Calculated properties

r2SCAN+rVV10 run on C8H10K2N2Zn in C2/c, (11-1) face, outermost layer H, subsurface a half-occupied layer of H, H and C finished: mean in-plane tensile surface stress = 0.0 N/m
r2SCAN+U run on CoO6SbSr2 in C2/m, (001) face, outermost layer a half-occupied layer of Co, subsurface O finished: μ_loc (topmost Co atoms) = 2.64 Bohr magnetons